Calculated properties

Formula, Space group, Method, Result
VSiO3, No. 15, HSE06 hybrid DFT, calculated minimum vertical gap between the valence and conduction bands 3.49 eV
Cu2MgGeSe4, Pmn21, HSE06 hybrid DFT, calculated minimum vertical gap between the valence and conduction bands 1.37 eV; calculated band-gap energy (incl. SOC) 1.32 eV
cesium copper selenide CsCuSe2, No. 63, HSE06 hybrid DFT, calculated minimum vertical gap between the valence and conduction bands 1.67 eV; calculated band-gap energy (incl. SOC) 1.20 eV
magnesium boride MgB7, No. 65, HSE06 hybrid DFT, calculated minimum vertical gap between the valence and conduction bands 1.46 eV
Cu2MgSiSe4, No. 121, HSE06 hybrid DFT, calculated minimum vertical gap between the valence and conduction bands 2.05 eV
Cs2CaBeCl6, Fm-3m, r2SCAN meta-GGA, calculated minimum vertical gap between the valence and conduction bands 5.54 eV
Ba2SnP2Te, Pnma, HSE06 hybrid DFT, calculated minimum vertical gap between the valence and conduction bands 0.76 eV; calculated band-gap energy (incl. SOC) 0.76 eV
BaSO4, I41/amd, HSE06 hybrid DFT, calculated minimum vertical gap between the valence and conduction bands 7.74 eV
KSr2Ca2N2ClF2, No. 160, HSE06 hybrid DFT, calculated minimum vertical gap between the valence and conduction bands 2.67 eV; calculated band-gap energy (incl. SOC) 2.59 eV
SrCu7Mn4GaGe3Se16, No. 1, HSE06 hybrid DFT, calculated minimum vertical gap between the valence and conduction bands 1.27 eV; calculated density 5.04 g/cm³; formation energy with respect to competing phases 48 meV per atom
BeCdSi2As4, I-4, HSE06 hybrid DFT, calculated minimum vertical gap between the valence and conduction bands 1.84 eV; calculated band-gap energy (incl. SOC) 1.69 eV
scandium gallium sulfide ScGaS3, No. 36, HSE06 hybrid DFT, calculated minimum vertical gap between the valence and conduction bands 2.81 eV; calculated band-gap energy (incl. SOC) 2.76 eV